NiSrGe2Si [I4mm] | r2SCAN | density of states at the Fermi energy 0.33 per eV per atom